DFT results

Crystal, Space group, System, Theory, Remark, Result
zinc blende AsGa, -, "nearest-neighbor V_As–Be_Ga pair, charge 0, atom: As with 1 Be at 2.21 Å and 3 Ga at 2.45 to 2.46 Å, 2.2 Å from the defect", HSE06 ΔSCF on r2SCAN geometries, such values missed their lab check; one k-point can split like atoms by about 0.3 eV, "EB(As 3d) − EB(As 3d, perfect crystal) -0.17 eV"
HfO4Zr, "P21, no. 4", "K_Zr defect, alloy with ordered site occupancies", hybrid DFT (HSE06), a charge may not be stable, zero-phonon line (ZPL) for electron capture at q = -2 4.22 eV; lattice relaxation energy for electron capture by the -2 charge state 1.63 eV; average phonon energy for electron capture in charge state -2 65 meV; Huang–Rhys factor (lower bound) for electron capture in the -2 charge state 25.3; classical barrier for nonradiative electron capture in the -2 charge state 1.03 eV; emission peak energy for radiative electron capture in charge state -2 2.59 eV
Si–Ge bond cleavage in SiH(GeH3)(OH)-GeH3 (a cluster model of SiGe) by HF together with H3O⁺ in aqueous solution, -, "explicit solvation by 3 extra waters, 1 molar etchant in preassociated form, associative channel", ωB97M-V/SMD//B3LYP-D4, this method missed its lab check, "Gibbs free energy of association of the separated reactants into the reactant complex at 25 °C 21.1 kJ mol⁻¹; ΔG(separated reactants → TS1) for Si-F formation with 2 H transfers at 25 °C 41.0 kJ mol⁻¹; ΔGIM relative to the sum of the isolated reactants (adduct intermediate, T = 25 °C) 15.0 kJ mol⁻¹; Gibbs energy change from the separated reactants to transition state 2 (Si–Ge bond scission accompanied by 2 hydrogen transfers) at 25 °C 90.5 kJ mol⁻¹; Gibbs free energy of the product complex relative to the separated reactants at 25 °C -88.9 kJ mol⁻¹"
diamond-cubic Ge, -, "Mg_Ge defect, at the measured lattice, charge -1, spin 1/2, about Cs symmetry, nucleus: Ge with 4 Ge at 2.44 to 2.46 Å, 6.32 Å from the atom with the most spin, mean of 2 alike", PBEsol on HSE06 geometries, not fully relaxed; probably depends on the cell's size; sensitive to the k-mesh, N↑ − N↓ in the atom's Voronoi cell 0.018 electrons
amorphous Ga-Zn oxide (Ga:Zn = 2:1), -, "Ga atom (bonded to 4 O; to 5 O without the defect; 2.37 Å from the defect) at an O vacancy (charge +2; the missing O was bonded to 3 Ga; nearest metals Ga at 2.3 Å, Ga at 2.4 Å, Ga at 2.7 Å, Zn at 2.9 Å and Ga at 3.1 Å)", DFT (r2SCAN), such values missed their lab check; a learned potential made the glass; includes a lasting rearrangement of the glass, ⁷¹Ga QCC (C_Q) 13.5 MHz; quadrupole asymmetry parameter η 0.89
amorphous In-Ga oxide (In:Ga = 1:2), -, "O atom (bonded to 1 In and 2 Ga; 3.58 Å from the defect) at interstitial H (charge +1; as a hydroxyl; nearest metals Ga at 2.4 Å, Ga at 2.5 Å, In at 2.6 Å, Ga at 2.9 Å and In at 3.3 Å)", HSE06 on r2SCAN geometries, such values missed their lab check; a learned potential made the glass; includes a lasting rearrangement of the glass, C_Q (e²qQ/h) of ¹⁷O 5.31 MHz
organosilicate glass (SiCOH) with CH2 as a quarter of its bridges (modelled as Si32C16O48H32), -, "reaction Si-C + H2S → Si-SH + H-C of one molecule with one Si-C bond, at one 1.9 Å bond picked for a low product, with the attacked Si bonded to 1 O and 3 C, and the leaving C to 2 H and 2 Si at angles of 108°, 109° and 117° to the bond, with the molecule beside it, before it reacts", r2SCAN+rVV10, the glass is a bond-switching model, interatomic distance from the attacked Si center to the leaving-group C 1.89 Å; interatomic distance from the attacked Si center to the S of the reacting molecule 4.92 Å; r(S_mol···H_transferred) 1.34 Å; r(leaving C···transferred H) 5.42 Å
In-Ga-O in the amorphous phase (In:Ga at. ratio 2:1), -, "O atom (bonded to 4 In; 3.40 Å from the defect) at an O vacancy holding one H (charge -1; as H on metal; the missing O was bonded to 4 In; nearest metals In at 2.1 Å, In at 2.2 Å, In at 2.3 Å, In at 2.4 Å and Ga at 2.7 Å)", HSE06 on r2SCAN geometries, "such values missed their lab check; a learned potential made the glass; it may ionize in a larger cell; metals trap two of the electrons, and in HSE06 such forms are almost never as stable as charge +1", C_Q (e²qQ/h) of ¹⁷O 2.34 MHz
monoclinic HfO2, -, "nearest-neighbor H_i–Sn_Hf pair, net spin moment: 1 μB for charge 0, 0 μB for charge -1, metastable defect configuration for charge 0", DFT (r2SCAN), "one charge is never the lowest (negative U); it has rearranged away from the named sites; such barriers missed their lab check, and real ones can be far lower", "Eb,n (classical, CC diagram, q = 0 before capture) 0.17 eV; Marcus barrier for electron capture in charge state 0 0.16 eV"
amorphous Al2O3 sandwiched between W(110) electrodes with 6.2 additional O atoms/nm², -, W atom (bonded to 2 O at 2.10 to 2.17 Å and 7 W at 2.64 to 3.19 Å; bonded to the added O; in the electrode's outer plane) at interstitial O (1.4 Å outside the electrode's outer plane) in a stack, r2SCAN ΔSCF, "atoms' shifts narrowly missed their lab check; one small model of the interface; the stack has a lower, rebuilt form", "W 4f7/2 BE (vs. EF, calibrated to one measured line) 31.28 eV; EB(W 4f) − mean EB(W 4f, defect-free electrode interior) 0.16 eV"
the aqueous cleavage of the Si-O bond of SiF3-OSiF3 (a cluster model of SiO2) by H3PO4, -, "3 further explicit waters, etchant at 1 mol/L, associative path", r2SCAN-D4/SMD//B3LYP-D4, this method missed its lab check, Gibbs free energy barrier at 25 °C (largest rise from the reactants or any preceding minimum) 34.5 kJ mol⁻¹; log10 of the Eyring rate constant per bond (s⁻¹) at 25 °C and 1 M etchant 6.7
clean Ir(111) surface, -, "band of the skeletal bend at C bonded to three C (mixed with the skeletal bend at CH bonded to two C and Ir; skeletal bend at CH bonded to two C and Pt; one mode per cell) at the reacting site after the step Pt(MeCp)Me3 → Pt(MeCp)Me2* + Me*, 1.0 nm² surface cell", DFT-PBEsol, "not checked against measurements; other bonds also changed, which the equation doesn't show; the product may have lower forms", infrared intensity per cell for polarization perpendicular to the surface 0.2 km/mol